At the RPBE level, orthorhombic NiMoB₂(001) surface (No. 62) shows a ΔE_ads of undissociated N₂ at the RPBE level of -0.51 eV.

At the RPBE level, rock-salt indium monoselenide(111) surface (remark: relaxed again to a volume 9% larger than its try's) shows an E_ads of CO (RPBE) of -0.02 eV.

At the DFT (r2SCAN) level, cubic BiPtCe(310) surface (No. 216) shows an E_surf of 0.97 J m⁻².

According to r2SCAN+rVV10, orthorhombic KGe₃AsP₂ (No. 62) has a mass per unit volume of 3.86 g/cm³, an E_hull (compound itself excluded from the hull) of 8 meV/atom and a cohesive energy Ec of 3.57 eV atom⁻¹.

According to DFT-PBEsol, Ag17In9 (Cm) (compare: mixture) has a volume V from the PBE functional revised for solids (PBEsol) of 18.48 Å³ per atom and an energy of formation ΔEf (GGA-PBEsol) of -0.069 eV atom⁻¹.

At the DFT-PBEsol level, orthorhombic Ir₂Si(013) surface (No. 62) shows a vacuum work function of 5.28 eV.

According to r2SCAN, against HSE06's band edges, an Ag interstitial defect in trigonal CaBa₂O₃ (No. 164) has a trap depth of the deepest defect level, relative to the nearest band edge of 0.85 eV.

According to DFT (r2SCAN), rhombohedral Rh₃NiCe₂(101̄1) surface (No. 166) has an E_surf of 1.47 J m⁻².

According to r2SCANh, IrAsSe (P213) has a mean atomic volume of 17.6 Å³ per atom.

According to DFT (r2SCAN), tetragonal Mo₇V (No. 123) has a net magnetic moment μ of 0.00 μB/atom.

According to derived from HSE06, and from the study of a defect (r2SCAN, against HSE06's band edges, with one trapped carrier's self-interaction removed), Sn at the Ga position in monoclinic Ga₆Sr₅O₁₄ (No. 14) has a defect formation energy of the ionised donor at the conduction band edge of 2.60 eV.

According to r2SCAN+rVV10, a P interstitial defect in trigonal Cd₅TeSe₄ (No. 156) has a P–host binding energy for a single guest atom of -2.27 eV, a lattice volume expansion due to a single phosphorus interstitial of 14.6 Å³ and a net cell magnetic moment change ΔM for one added P atom of 1 μB.

At the r2SCAN+rVV10 level, a neutral vacant Ga site in monoclinic GaY₆Se₅ (No. 12) shows a ΔM_tot per vacancy of 0.00 μB.

According to DFT (r2SCAN), orthorhombic InZn₂Ti₂(111) surface (No. 65) has a vacuum work function of 4.20 eV.

At the DFT (r2SCAN) level, cubic CdPt₃ (No. 221) shows a mass per unit volume of 18.05 g/cm³, an E_hull (compound itself excluded from the hull) of -8 meV/atom, a cohesive energy Ec of 4.77 eV atom⁻¹ and a DOS at EF of 0.99 per eV per atom.

According to DFT (r2SCAN), HgPo (Fm-3m) has a net magnetic moment μ of 0.00 μB/atom.